Computed values

CuTaO₃ in C2/m, #12 was studied in r2SCAN, where its bulk modulus K equals 62 GPa.

Within r²SCAN+rVV10, CaTl2Bi in P4/mmm is found to have a bulk modulus K of 38 GPa.